DFT results

aqueous conversion of [Cu(C5H7O2)(OH)(H2O)2] (square pyramidal, doublet, ligand bound by 2 carbonyl O) to [Cu(C5H7O2)(OH)(H2O)] (square planar, doublet, ligand bound by 2 carbonyl O), balanced by liquid water; ligand, in any protonation state: acetylacetonate | ωB97M-V/SMD//B3LYP-D4 with no outer waters (remark: not checked against measurements) | standard Gibbs energy change at 25 °C -3.4 kJ/mol
aqueous conversion of [TeCl(OH)3(H2O)2] (distorted octahedral, singlet) to [TeCl(OH)3] (seesaw, singlet), liquid water as the balancing species | LC-ωPBE-D3(BJ)/SMD//B3LYP-D4 with no outer waters (remark: not checked against measurements) | standard Gibbs energy change at 25 °C -22.2 kJ/mol
the aqueous conversion of [Zn(C4H4NO2)(H2O)5]⁺ (octahedral, singlet, ligand bound by 1 amide N) to [Zn(C4H4NO2)(H2O)4]⁺ (trigonal bipyramidal, singlet, ligand bound by 1 amide N), balanced by liquid water; ligand, in any protonation state: succinimidate | r²SCAN-D4/SMD//B3LYP-D4 with no outer waters (remark: not checked against measurements) | standard Gibbs energy change at 25 °C 8.4 kJ/mol
aqueous conversion of [MoO2(C6H5O2)2] (distorted octahedral, singlet, ligand bound by 2 phenolic O and 2 phenolic OH, protonated at coordinated phenolic O ×2) to [MoO(C6H4O2)(C6H5O2)(OH)] (octahedral, singlet, ligand bound by 3 phenolic O and 1 phenolic OH, protonated at coordinated phenolic O), balanced by liquid water; ligand, in any protonation state: catecholate | ωB97M-V/SMD//B3LYP-D4 with no outer waters (remark: not checked against measurements) | standard Gibbs energy change at 25 °C 7.6 kJ/mol
the aqueous conversion of [Zn(C4H4O6)(OH)(H2O)3]⁻ (distorted trigonal bipyramidal, singlet, ligand bound by 1 carboxyl O, protonated at alcohol O ×2) to [Zn(C4H4O6)(OH)(H2O)2]⁻ (trigonal bipyramidal, singlet, ligand bound by 1 alcohol OH and 1 carboxyl O, protonated at alcohol O and coordinated alcohol O), balanced by liquid water; ligand, in any protonation state: L-tartrate | PBE0-D3(BJ)/SMD//B3LYP-D4 with no outer waters (remark: not checked against measurements) | standard Gibbs energy change at 25 °C -9.2 kJ/mol
the aqueous conversion of [InF4(H2O)2]⁻ (octahedral, singlet) to [InF4(H2O)]⁻ (trigonal bipyramidal, singlet), balanced by liquid water | LC-ωPBE-D3(BJ)/SMD//B3LYP-D4 with no outer waters (remark: not checked against measurements) | standard Gibbs energy change at 25 °C 4.9 kJ/mol
the aqueous conversion of [Mg(SO4)(H2O)5] (octahedral, singlet, ligand bound by 1 sulfuryl O) to [Mg(SO4)(H2O)4] (octahedral, singlet, ligand bound by 2 sulfuryl O), balanced by liquid water; ligand, in any protonation state: sulfate | r²SCAN-D4/SMD//B3LYP-D4 with no outer waters (remark: not checked against measurements) | standard Gibbs energy change at 25 °C 13.1 kJ/mol
aqueous conversion of [Fe(H2PO2)(H2O)5]²⁺ (octahedral, sextet, ligand bound by 1 O) to [Fe(H3PO2)(OH)(H2O)4]²⁺ (octahedral, sextet, ligand bound by 1 O, protonated at O), balanced by liquid water; ligand, in any protonation state: hypophosphite | LC-ωPBE-D3(BJ)/SMD//B3LYP-D4 with no outer waters (remark: not checked against measurements) | standard Gibbs energy change at 25 °C 2.4 kJ/mol
aqueous conversion of [Pb(C2H4O7P2)(H2O)]²⁻ (distorted pyramidal, with the ion at the apex, singlet, ligand bound by 3 phosphoryl O, protonated at alcohol O) to [Pb(C2H4O7P2)(H2O)2]²⁻ (seesaw, singlet, ligand bound by 2 phosphoryl O, protonated at alcohol O), balanced by liquid water; ligand, in any protonation state: 1-hydroxyethane-1,1-diphosphonate | ωB97M-V/SMD//B3LYP-D4 with no outer waters (remark: not checked against measurements) | standard Gibbs energy change at 25 °C 12.4 kJ/mol
aqueous-phase transformation of octahedral [GaF(OH)(H2O)4]⁺ (S = 0) into trigonal bipyramidal [GaF(OH)(H2O)3]⁺ (S = 0), liquid water as the balancing species | LC-ωPBE-D3(BJ)/SMD//B3LYP-D4 with no outer waters (remark: not checked against measurements) | standard Gibbs energy change at 25 °C 6.3 kJ/mol
aqueous conversion of [Cu(C3H6NO2)(H2O)4]⁺ (octahedral, doublet, ligand bound by 1 amine N and 1 carboxyl O) to [Cu(C3H6NO2)(H2O)3]⁺ (square pyramidal, doublet, ligand bound by 1 amine N and 1 carboxyl O), balanced by liquid water; ligand, in any protonation state: β-alaninate | ωB97M-V/SMD//B3LYP-D4 with no outer waters (remark: not checked against measurements) | standard Gibbs energy change at 25 °C -0.3 kJ/mol
aqueous conversion of [TeF4(H2O)] (distorted square pyramidal, singlet) to [TeF4(H2O)2] (octahedral, singlet), liquid water as the balancing species | r²SCAN-D4/SMD//B3LYP-D4 with no outer waters (remark: not checked against measurements) | standard Gibbs energy change at 25 °C 10.6 kJ/mol
aqueous conversion of [Cd(NO3)(H2O)5]⁺ (distorted pentagonal bipyramidal, singlet, ligand bound by 2 O) to [Cd(NO3)(H2O)5]⁺ (octahedral, singlet, ligand bound by 1 O), ligand, in any protonation state: nitrate | LC-ωPBE-D3(BJ)/SMD//B3LYP-D4 with no outer waters (remark: not checked against measurements) | standard Gibbs energy change at 25 °C 6.2 kJ/mol
the aqueous conversion of [Al(C3H5O3)(H2O)4]²⁺ (octahedral, singlet, ligand bound by 1 alcohol OH and 1 carboxyl O, protonated at coordinated alcohol O) to [Al(C3H5O3)(H2O)5]²⁺ (octahedral, singlet, ligand bound by 1 carboxyl O, protonated at alcohol O), balanced by liquid water; ligand, in any protonation state: L-lactate | r²SCAN-D4/SMD//B3LYP-D4 with no outer waters (remark: not checked against measurements) | standard Gibbs energy change at 25 °C 15.8 kJ/mol
aqueous conversion of [RuO2F2(H2O)2] (octahedral, triplet) to [RuOF2(OH)2(H2O)] (octahedral, singlet), liquid water as the balancing species | ωB97M-V/SMD//B3LYP-D4 with 12 explicit outer waters and a learned potential's vibrations (remark: not checked against measurements; unsure by about 10 kJ/mol) | standard Gibbs energy change at 25 °C 52.0 kJ/mol
aqueous conversion of [HfCl2(H2O)5]²⁺ (pentagonal bipyramidal, singlet) to [HfCl2(H2O)6]²⁺ (dodecahedral, singlet), liquid water as the balancing species | ωB97M-V/SMD//B3LYP-D4 with 12 explicit outer waters and a learned potential's vibrations (remark: not checked against measurements; unsure by about 10 kJ/mol) | standard Gibbs energy change at 25 °C 7.0 kJ/mol